DFT results

La2AsTe in P4/mmm
functional: LDA
average volume per atom: 30 Å³ per atom

Ca2Cu2SiGe in P-6m2
functional: mBEEF
remark: doubtful: it relaxed to a cell whose proportions differ from the given one's by over 8%
density of electronic states g(E) within roughly 0.2 eV on either side of the Fermi level: 0.665 states/eV per atom

Cu3Ag in P-6m2
functional: r²SCAN
crystal density: 9.461 g/cm³
average distance from each atom to its closest neighbor: 2.552 angstrom
a-axis lattice constant: 2.660 angstrom
c lattice constant: 8.548 angstrom
avg. NN distance at the Cu site (12 neighbors): 2.627 angstrom

La2C in P4/mmm
functional: TM
formation energy per atom: 0.0 eV per atom

W2IrPt in P4/mmm
functional: LDA
elastic stiffness coefficient c13: 237.2 GPa
elastic stiffness coefficient c33: 616.5 GPa
elastic stiffness coefficient c44: 242.6 GPa
Poisson's ratio (Voigt–Reuss–Hill average): 0.263
polycrystalline P-wave velocity: 5.461 km/s
polycrystalline transverse sound velocity: 3.095 km/s

LaScS2 in R3m
functional: r²SCAN
density of electronic states g(E) within roughly 0.2 eV on either side of the Fermi level: 0.323 states/eV per atom
intraband plasma frequency ωp (isotropic average): 2.449 eV
intraband plasma energy for polarisation parallel to the basal plane: 2.712 eV
ħω_p,c: 1.813 eV
orientation-averaged ρλ product: 36.40 10⁻¹⁶ Ω m²
ρλ perpendicular to the c-axis: 30.84 10⁻¹⁶ Ω m²

Sc6In3PN2 in C2/m
functional: HSE06
density of electronic states g(E) within roughly 0.4 eV on either side of the Fermi level: 0.324 states/eV per atom

CuSiAsTe in R3m
functional: LDA
remark: without LO-TO splitting
highest phonon wavenumber at q = 0 (without LO–TO splitting): 359 1/cm